Simulation summary

compound  space group  system  method  d_min(Sn–Sn) at peak stress (neighbor pairs of the unstrained lattice) [Å]  maximum Sn-Sn distance at maximum stress among pairs that are neighbors at zero strain [Å]
elemental tin  #141  tI4 β-Sn-type structure, tension along [100] under uniaxial stress  r2SCAN meta-GGA  3.1  3.21